formula, system, theory, remark, result
Al on Ga's site with added H near the interface of amorphous SiO2 on β-Ga2O3(-201), 2.5 Å into the β-Ga2O3 from interface 1, HSE06, one site in one model; a metastable level; involves a charge at which the stack's own anions bond to each other; its depth differs with its charge; this method missed its lab check, (+3/+2) CTL referenced to the VBM of β-Ga2O3 1.38 eV
W on Ga's site with added H near the interface of amorphous Al2O3 on β-Ga2O3(-201), 0.3 Å into the β-Ga2O3 from interface 1, r2SCAN, one site in one model; one charge is only metastable; not checked against measurements, (+1/0) CTL referenced to the VBM of β-Ga2O3 3.10 eV